First-principles data

HSE06 on r2SCAN geometries gives a Ga atom (bonded to 4 O; 1.93 Å from the defect) at an O vacancy holding one H (charge +1; as H on metal; the missing O was bonded to 2 In and 1 Ga; nearest metals Ga at 1.9 Å, In at 2.4 Å, In at 2.9 Å, Zn at 3.3 Å and Zn at 4.0 Å) in low-density amorphous structure of InGaZnO4 at 4.75 grams per cubic centimetre (remark: such values missed their lab check; a learned potential made the glass) a ⁷¹Ga NMR quadrupolar coupling parameter C_Q of 21.2 MHz.